r²SCAN+rVV10 predicts that a film of Fm-3m Co2FeAl(110) on P2_13 RhSi(110), coincidence cell 3 has a separation work of 3.67 J/m², a minimum atom–atom distance between film and substrate of 2.14 Å and a contact potential across the interface of -0.234 eV.

r²SCAN+rVV10 with HSE06 band edges gives F-43m GaN(110) on Fm-3m CdO(100) a band offset VBM(GaN) − VBM(CdO) of 0.302 eV and a band offset CBM(GaN) − CBM(CdO) of 2.43 eV.

r²SCAN+rVV10 gives a film of P3_121 BaZnO2(10-10) on F-43m BAs(111)B a separation work of 2.13 J/m², a minimum atom–atom distance between film and substrate of 1.23 Å and an interfacial dipole energy of -3.13 eV.

r²SCAN gives TiTe (titanium monotelluride) (P6_3/mmc, hexagonal) (remark: the magnetic order is undecided) a maximum local moment m_max of 1.33 μB, a volume magnetization μ_0M of 0.00 T and an absolute value of the spin polarization at E_F of 0.00 %.

r²SCAN+rVV10 with HSE06 band edges predicts that Ama2 Sr2GeSe4(010) deposited on P4_2/mnm GeO2(100) has a band offset VBM(Sr2GeSe4) − VBM(GeO2) of 3.21 eV and a band offset CBM(Sr2GeSe4) − CBM(GeO2) of 2.09 eV.

r²SCAN+rVV10 predicts that a film of P-31m Ta2N(10-10) on R-3m MgCN2(01-12) (remark: this method failed a lab check: work of separation) has a separation work of 1.46 J/m².

r²SCAN+rVV10 gives a film of Pnnm Pd2B(101) on Fm-3m ZrB12(110) a separation work of 3.20 J/m², a minimum atom–atom distance between film and substrate of 1.76 Å and a contact potential across the interface of 0.918 eV.

r²SCAN+rVV10 gives a film of Im-3m Nb(111) on Cmmm BiTi8O7(010) a separation work of 2.51 J/m², a minimum atom–atom distance between film and substrate of 2.17 Å and a contact potential across the interface of 0.464 eV.

a dielectric-dependent hybrid with spin–orbit coupling gives the junction between β-(InxGa1−x)2O3 (x = 0.125) and β-(AlxGa1−x)2O3 (x = 0.125), pseudomorphic on β-Al0.25Ga1.75O3(001) (remark: this method failed a lab check: barrier for holes) a band offset VBM(β-In0.25Ga1.75O3) − VBM(β-Al0.25Ga1.75O3) of 0.00374 eV.

r²SCAN+rVV10 gives P63/mmc Ta2AlC(0001) on I-42d AgGaSe2(103) (remark: this method failed a lab check: work of separation) a separation work of 2.83 J/m².

r²SCAN+rVV10 with HSE06 band edges gives PtSe2 on PtS2 a band offset CBM(PtSe2) − CBM(PtS2) of 0.110 eV.

r²SCAN+rVV10 with HSE06 band edges predicts that a Ca(OH)2/BiBrTe van der Waals heterostructure (remark: this method failed a lab check: barrier for holes) has a band offset VBM(BiBrTe) − VBM(Ca(OH)2) of 0.268 eV.

r²SCAN+rVV10 predicts that the Nb(110)–Sc2O3(110) interface has a vertical distance across the interface of 1.94 Å.

r²SCAN+rVV10 gives a film of Cmcm LaRh(010) on C2/c Y2SiO5(10-1) a minimum atom–atom distance between film and substrate of 2.40 Å and an interfacial dipole energy of -0.640 eV.

r²SCAN+rVV10 predicts that a film of P4/nmm HfSiS(001) on R-3m LiPb(10-11) has a separation work of 0.957 J/m², a minimum atom–atom distance between film and substrate of 2.59 Å and a contact potential across the interface of 1.90 eV.

HSE06 with spin–orbit coupling gives the junction between GaSb and AlxGa1−xSb (x = 0.8125), pseudomorphic on GaAs0.25Sb0.75(001) a band offset CBM(Al0.8125Ga0.1875Sb) − CBM(GaSb) of 0.138 eV, a band offset VBM(GaSb) − VBM(Al0.8125Ga0.1875Sb) of 0.372 eV, a computed bandgap of GaSb of 0.679 eV and a computed bandgap of Al0.8125Ga0.1875Sb of 1.19 eV.

r²SCAN+rVV10 predicts that a film of R-3c Zr3O(11-23) on F-43m InP(110) has a minimum atom–atom distance between film and substrate of 2.47 Å and an interfacial dipole energy of -1.06 eV.

r²SCAN+rVV10 with HSE06 band edges gives Cmcm TlI(010) deposited on R-3c Al2O3(01-12), coincidence cell 2 a band offset VBM(TlI) − VBM(Al2O3) of 2.77 eV and a band offset CBM(TlI) − CBM(Al2O3) of -3.18 eV.

r²SCAN+rVV10 with HSE06 band edges predicts that a BiOCl/phosphorene van der Waals heterostructure (remark: this method failed a lab check: barrier for holes) has a band offset VBM(phosphorene) − VBM(BiOCl) of 2.78 eV.

r²SCAN+rVV10 gives the Ag(001)–rutile-structured SiO2(110) interface (remark: this method failed a lab check: a work of adhesion's change between two substrates) an ideal work of separation (W_sep) of 0.820 J/m², an adhesion energy W_ad (capped at twice the metal's surface energy) of 0.816 J/m² and a Young's contact angle of 112 °. When Ag on SiO2 is measured, the work of adhesion is 0.174 J/m² (1373 K, liquid metal, in He-5%H2, sessile drop).

r²SCAN+rVV10 with HSE06 band edges predicts that R-3c IrF3(10-14) deposited on Pm-3m BaSnO3(110) has a band offset VBM(IrF3) − VBM(BaSnO3) of 1.79 eV and a band offset CBM(IrF3) − CBM(BaSnO3) of 2.44 eV.

r²SCAN+rVV10 with HSE06 band edges gives Im-3m Ta(110) on top of P4_2/mnm TiO2(100) (remark: this method failed a lab check: a barrier's change between two metals on one substrate) an n-type barrier height of 0.464 eV and a p-type barrier height of 2.91 eV.

r²SCAN+rVV10 gives R-3m RbYS2(10-14) on Immm CsS(010), fit 3 a separation work of 0.342 J/m², a minimum atom–atom distance between film and substrate of 2.88 Å and an interfacial dipole energy of 0.388 eV.

r²SCAN+rVV10 predicts that the Rh(001)–Bi2O3(010) interface has a vertical distance across the interface of 1.45 Å.